DFT results

Zn4InScO7 (P63/mmc), +1% biaxial strain in the (0001) plane / PBE / electron effective mass m* 0.20 m_0
In₃AlN₄ (P-43m) / PBEsol / electron effective mass m* 0.06 m_0
cubic perovskite CaCsBr₃ (Pm-3m) / PBEsol / electron effective mass m* 0.32 m_0
GaIn₂P₃ (P3m1), +0.5% equibiaxial strain in (0001) / GLLB-SC / electron effective mass m* 0.11 m_0
Ba2PbTiO6 (Pmm2), -3.6% uniaxial strain along [100] / PBEsol / electron effective mass m* 0.29 m_0
o-HfO₂ (Pca2₁), uniaxial [100] strain of +2% / rSCAN (remark: doubtful) / electron effective mass m* 1.62 m_0
GeSiAs₂O (Cc), -3.6% equibiaxial strain in (100) / LDA / electron effective mass m* 0.29 m_0
ecandrewsite (TiZnO₃) / rev-vdW-DF2 (remark: doubtful) / electron effective mass m* 3.38 m_0
NbSe2Br2 (C2/m), +1.2% biaxial strain in the (001) plane / LDA / electron effective mass m* 0.53 m_0
NbYO₄ (Cmmm) / PBE / electron effective mass m* 0.90 m_0
Ti₂LaKO₆ (Amm2) / PBE / electron effective mass m* 0.99 m_0
K2BiCPO7 (P21/m), +4.5% uniaxial strain along [100] / optB88-vdW (remark: doubtful) / electron effective mass m* 1.39 m_0
AlBN2 (P-3m1), at 6 GPa / revPBE+D3(BJ) / electron effective mass m* 0.43 m_0
Sn₂GeSi₇ (Cm), -1% equibiaxial strain in (010) / PBEsol (remark: doubtful: the gap is so narrow that the bands may be inverted) / electron effective mass m* 0.26 m_0
Ag2PbO2 (C2/c) / PBE / electron effective mass m* 0.58 m_0
HfZr2TiO8 (Pmm2) / PBE (remark: doubtful) / electron effective mass m* 2.94 m_0